Calculated properties

HSE06 on r2SCAN geometries run on glassy InGaZnO4, O atom (bonded to 2 In and 1 Ga; 3.57 Å from the defect) at interstitial H (charge -1; as H on metal; nearest metals Zn at 1.6 Å, Ga at 1.8 Å, Ga at 2.7 Å, In at 3.1 Å and Ga at 3.3 Å) (remark: such values missed their lab check; a learned potential made the glass; usually not the lowest form at this charge) finished: ¹⁷O QCC (C_Q) = 4.79 MHz